First-principles data

crystal, symmetry, case, theory, remark, result
Rb2S3, Cmc21, +1% biaxial strain in the (100) plane, GGA-PBE, -, electron band mass 0.67 m₀
Li2NiZrO4, "C2/m, #12", -, MACE-MPA-0 (machine-learned potential), -, isotropic shear modulus μ (Hill approximation) 51.20 GPa; VRH-averaged elastic modulus E 129.5 GPa; Poisson's ratio ν_H in the Hill approximation 0.264; isotropic aggregate V_P 5.896 km s⁻¹; polycrystalline transverse sound velocity 3.338 km s⁻¹; Debye temperature (elastic) 508.1 K
LaHO2, "P21/m, #11", "(001) biaxial strain, ε = -4.5%", r²SCAN, -, first-shell H bond distance (max.) 0.966 Å; strain perpendicular to the (001) plane 3.823 %
Mg3SbBi, P3m1, +1.6% biaxial strain in the (0001) plane, MACE-MPA-0 (machine-learned potential), -, lowest zone-centre optic mode frequency (negative when imaginary) 53.96 cm^-1
SrS2, I4/mcm, -, HSE06@PBE, -, "calculated direct gap E_g,dir 2.942 eV"
Hf4AuCuAl6, "C2/m, #12", "+1% (001) biaxial strain, out-of-plane dimension fixed", LDA, -, calculated bandgap 0.00 eV
orthorhombic perovskite potassium metaniobate, -, -, PBE0, doubtful: the cell may not be fully relaxed, "calculated direct gap E_g,dir 4.970 eV"
Pb3BPO3, "P63/mmc, #194", -, SevenNet-0 (machine-learned potential), -, isotropic shear modulus μ (Hill approximation) 20.55 GPa; VRH-averaged elastic modulus E 55.28 GPa; C11 111.2 GPa; C12 66.54 GPa; C13 34.13 GPa; C33 71.55 GPa